## amorphous Al₂O₃ with 7.2 OH groups/nm², surface Al atom (bonded to 5 O, and to O of the adsorbate; 1.9 Å below the adsorbate-free surface's top heavy atom) beside intact adsorbed SiPh(OMe)3, coverage 0.45 per nm²
PBEsol ΔSCF on r2SCAN+rVV10 geometries results
remark: its lab check passed, but had no case like this; one small patch, and a learned potential made the glass; the surface is metastable, as it has a lower form
Al 2p3/2 binding energy shift relative to the substrate peak: 0.75 eV